First-principles data

Calculations on CF adsorbed on Ru(0001), with a quarter layer of O in hcp hollows (2×2) (coverage 0.99 per nm², intact) with rev-vdW-DF2 (remark: at best metastable, as a reacted form is lower in r2SCAN+rVV10) yield a shortest adsorbate–surface C–Ru distance of 2.01 Å.